Formula; System; Functional; Remark; Combined adsorption energy of the two reactant molecules before reaction (negative = exothermic) [eV]
β-Si3N4(0001) surface with 6.0 NH2 and 6.0 NH groups per nm²; "etch step (*N)SiF3 + HF(g) + H2O(g) → *NH + H2O(g) + SiF4(g) (HF breaking the last Si-N back bond, with H2O as the proton's relay; once the site has reacted with 2 HF; the site also has a dative bond), surface area of 1.50 nm² per cell"; rev-vdW-DF2//r2SCAN+rVV10; "not checked against measurements; a proton is already shared or passed in the adsorbed state; the reference surface relaxed to a lower form"; -1.43